GeSi₂N₄ in Cc, neutral missing Ge atom (VGe), cell size N_atoms = 28 / LAK / computed largest Eg near the Fermi energy: 2.834 eV / computed ε(lowest unoccupied) − ε(highest occupied): 0.629 eV
Rh₂Sn in Pnma / PBEsol / density of states within about 0.4 eV of the Fermi energy: 0.740 states/eV per atom